Computed values

crystal  system  theory  remark  mean length of the bonds involved in the stretch [angstrom]
(101) facet of SiO2 (α-cristobalite) terminated by NH2 at an areal density of 4.9 nm⁻²  band of the N-H stretch of NH bonded to Hf and Si (one mode per cell) at the reacting site after the step N-H* + Hf(NEtMe)4 → N-Hf(NEtMe)3* + HNEtMe, slab model with a cell area of 1.6 nm²  rev-vdW-DF2  one of several forms of this termination; the product may have lower forms  1.028
(2×1) Si(001) with H termination everywhere else  band of the Si-H stretch of SiH bonded to Cl and two Si (one mode per cell) at the reacting site before the step Cl* + H* → HCl(g) (with one atom from each of two neighbouring top atoms that aren't dimerised (SiH-Cl and SiH-H); each site atom also has an outer H), slab model with a cell area of 2.4 nm²  DFT (PBEsol)  -  1.511